PBEsol ΔSCF on r2SCAN+rVV10 geometries predicts that a Sb atom (in C4H11N2Sb; bonded to 2 N, and to O of the surface) of the adsorbed product of the step O-Sb(NMe2)2* + H → O-Sb(NMe2)(NMeCH2)* + H2 (earlier: Sb(NMe2)3 binds at O-H and loses NMe2 as HNMe2) on α-cristobalite SiO2(101) with 4.9 single silanols per nm² (coverage 0.61 per nm²) (remark: its lab check passed, but had no case like this; its calibration, in a metal, may not carry over; the product may have lower forms; less sure, as electrons probably drifted into a level that the hole pulls down) has a Sb 3d5/2 BE (vs. E_vac of the adsorbate-free surface, one-point calibration to experiment) of 535.60 eV. PBEsol ΔSCF on r2SCAN+rVV10 geometries predicts that a Sb atom (in Cl2Sb; bonded to 2 Cl, and to N of the surface) of the adsorbed product of the step N-H* + SbCl3 → N-SbCl2* + HCl on β-Si3N4 (0001) facet functionalized with NH2 at 6.0/nm² and NH at 6.0/nm² (0.67 nm⁻² coverage) (remark: its lab check passed, but had no case like this; its calibration, in a metal, may not carry over; the product may have lower forms; less sure, as electrons probably drifted into a level that the hole pulls down) has a Sb 3d5/2 BE (vs. E_vac of the adsorbate-free surface, one-point calibration to experiment) of 534.68 eV.